Computed values

B4P2AsSb [P-4m2]
functional: HSE
remark: without LO-TO splitting
highest optical phonon frequency at Γ: 772 cm-1

Sr3Ta2O8 [R-3m], on the lattice of Ba3Ta2O8
functional: EV93
average high-frequency dielectric constant: 3.235
directionally averaged long-wavelength refractive index: 1.799
double refraction (ne − no): 0.036

Hf3PbO8 [Immm], -2% biaxial strain in the (001) plane
functional: rev-vdW-DF2
strain-induced change in total energy: 16.84 meV per atom
⟨σ∥⟩ (tension positive): -10.97 GPa

B20 RuGe [P213], -3% uniaxial strain along [001], other dimensions held
functional: r²SCAN
average nearest-neighbour interatomic distance: 2.436 Å
shortest bond length from Ge to its first coordination sphere: 2.436 Å
distance from Ge to its farthest first-shell neighbor: 3.021 Å

K2CaH3F [Immm], +1% biaxial strain in the (001) plane
functional: HSE
calculated electronic band gap: 4.42 eV

In5P2As2Sb [Imm2]
functional: GGA-PBEsol
Hill shear modulus: 27.04 GPa
Young's modulus E in the Hill approximation: 69.89 GPa
isotropic Poisson ratio (VRH): 0.292
empirically estimated Vickers hardness: 4.083 GPa
polycrystalline longitudinal sound velocity: 4.150 km s⁻¹
polycrystalline shear wave velocity: 2.248 km s⁻¹

CaAgZn2 [R3m]
functional: r²SCAN
volume: 21.2 Å³/atom

TiHfCAs [P-6m2]
functional: PET-OMat-S (machine-learned potential)
remark: without LO-TO splitting
highest optical phonon frequency at Γ: 544 cm-1

K2CaSn2S4 [C2/m]
functional: HSE
calculated lowest direct band-gap energy E_dir: 1.671 eV

Ca2Hf3ZrIr4 [C222]
functional: DFT-LDA
mean density of states in a window of roughly ±0.4 eV centred on EF: 0.621 states/eV per atom

Au2CuSbSe4 [I-42m], at 0.5 GPa
functional: MACE-MPA-0 (machine-learned potential)
remark: without LO-TO splitting
highest optical phonon frequency at Γ: 162 cm-1

Sc2LaNi [P4mm]
functional: DFT-LDA
ΔHf: -0.11 eV per atom

ScYN2 [Cmmm]
functional: GGA-PBEsol
volume: 12.8 Å³/atom

Sb2O3 [P-421c]
functional: r²SCAN
ρ: 5.409 g/cc
average nearest-neighbour interatomic distance: 1.988 Å
cell length a: 8.093 Å
c lattice constant: 5.465 Å
average of the 5 shortest interatomic distances from the Sb site: 2.325 Å
experiment: Sb2O3 (phase not stated): density = 5.5 g/cm³ (specific gravity, commercial pigment or extender grade)

NiGaSn [F-43m]
functional: vdW-DF3-opt1
mean density of states in a window of roughly ±0.2 eV centred on EF: 0.370 states/eV per atom
average band velocity magnitude at EF: 8.904 10⁵ m/s

NiPdAu2In8 [I4/mmm]
functional: r²SCAN
volume: 22.1 Å³/atom

Pd2Ag2Al [I4/mmm], +3% shear strain between [100] and [001]
functional: WC
mean density of states in a window of roughly ±0.2 eV centred on EF: 0.293 states/eV per atom
strain-induced change in total energy: 3.415 meV per atom
shear component of the stress tensor: 2.459 GPa

LiCu2VSe3S [Cm]
functional: PET-OMat-S (machine-learned potential)
ΔHf: -0.69 eV per atom

ZnAl2SnAs4 [I-42m]
functional: HSE
calculated electronic band gap: 1.62 eV

HfNb2Mo3 [Cmmm]
functional: HSEsol
volume: 16.6 Å³/atom

AlInS2Se [Cc]
functional: GGA-PBEsol
average electron effective mass: 0.27 mₑ

Al4SeS5 [P1]
functional: HSE
S–neighbour distance averaged over the 2 closest atoms: 2.249 Å

Ca3SiO [Imma], +2% biaxial strain in the (001) plane, other dimensions held
functional: GGA-PBEsol
remark: without LO-TO splitting
highest optical phonon frequency at Γ: 368 cm-1

Au3Ag2 [C2/m], -2.4% biaxial strain in the (001) plane
functional: GGA-PBEsol
volume: 16.6 Å³/atom